Simulation summary

Zn₅CdSeTe₅ [P3m1], P_{Se} defect, 1/4 substitution
functional: r²SCAN+rVV10
remark: doubtful: it includes the strain energy of another functional's geometry
substitution energy: 1.97 eV

Bi₄Te₄SeS [P2/m]
functional: vdW-DF3-opt2
highest zone-centre vibration of the computed cell: 173.9 cm⁻¹
energy of mixing from Bi2Te2Se and Bi2Te2S in the R-3m structure: 2.306 meV/atom

MgSc2Ge2 [P4/mbm], (101) surface, 12.0 Å film
functional: GGA-PBEsol
density of states within about 0.2 eV of the Fermi level: 0.469 states/eV per atom

MgBaGe [P2₁3]
functional: GGA-PBEsol
bulk modulus: 30 GPa

AlGa₇Te₄Se₄ [P3m1], V_{Ga}× defect (site 6 of 7), supercell of 48 atoms
functional: r²SCAN+D3(BJ)
mean outward shift of the defect site's first shell of neighbours: -0.649 Å
largest shift of a host atom: 2.238 Å

Ti5Mo5Ge3Si3 [Cm], neutral Mo-on-Ti antisite (next to 3 Ge, 1 Mo and 2 Si), 32-atom cell
functional: HSE12s
density of states within about 0.4 eV of the Fermi level: 0.471 states/eV per atom

Pd5Zn4Al [P4/mmm]
functional: GGA-PBEsol
volume: 13.8 Å³ per atom

lithium strontium orthosilicate [I4̄2m]
functional: DD-r²SCANH
calculated widest gap near the Fermi level: 8.767 eV
calculated gap between filled and empty levels: 8.767 eV

SrBaPBr (112̄0) surface [R3m], film 4.5 angstroms in thickness
functional: PBEsol+D3(BJ)
ionization energy: 3.34 eV

half-Heusler RuVSb (110) surface [F4̄3m], film 10.6 angstroms in thickness
functional: HSE06
calculated smallest direct gap: 0.756 eV

GaInSb₂ [Pmc2₁]
functional: GGA-PBEsol
calculated band gap: 0.00 eV
experimental value: Ga0.5In0.5Sb (alloy, F-43m): band gap 0.43 eV

AuPtCaSr, (110) surface slab, about 8 Å thick, with copper in place of the outermost gold
functional: GGA-PBEsol
mean distance to the nearest neighbour: 2.999 Å
height between the outermost atoms: 5.452 Å
distance from a replaced site to the nearest atom of the rest of the film: 2.922 Å

CdHgZn2S4 [P-42m], neutral Hg vacancy, 32-atom cell
functional: DSH
remark: doubtful: a hybrid seldom loses a moment, so this one has probably kept a false state from its start
calculated widest gap near the Fermi level: 2.135 eV
calculated gap between filled and empty levels: 0.000 eV
net spin moment of the cell: 0.000 μB
largest spin moment on one atom: 0.000 μB

Y5AsSb4 [I4/mmm], (110) surface, 12.1 Å film
functional: LDA
remark: doubtful: it includes the strain energy of another functional's geometry
surface energy: 0.75 J/m²

Ag5Cu3 [C2/m], (100) surface, 4.5 Å film
functional: r²SCAN
remark: doubtful
density of states within about 0.2 eV of the Fermi level: 0.324 states/eV per atom

Ni₃Pt₄Ta₂ (001) surface [C2/m], film 7.5 angstroms in thickness
functional: GGA-PBEsol
work function: 4.97 eV